Calculations on Be₂NbH₉ (space group P6̄) with r2SCAN yield a volume of 8.6 Å³ per atom.